Computed values

Formula, Space group, Case, Functional, Result
NiCuAl3, P2/m, partner: Al(111), r2SCAN+rVV10, Wad on Al(111) (r²SCAN+rVV10) 2.12 J m⁻²; r2SCAN+rVV10 wetting ratio with Al(111) 0.97; Al(111) interface energy σ_int from r2SCAN+rVV10 0.69 J m⁻²
WNiP, No. 189, "partner: Al(111), face: (0 0 1)", r2SCAN+rVV10, Wad on Al(111) (r²SCAN+rVV10) 4.67 J m⁻²
ZrIn2, I41/amd, partner: Al(111), r2SCAN+rVV10, Wad on Al(111) (r²SCAN+rVV10) 1.80 J m⁻²; r2SCAN+rVV10 wetting ratio with Al(111) 0.82; Al(111) interface energy σ_int from r2SCAN+rVV10 0.47 J m⁻²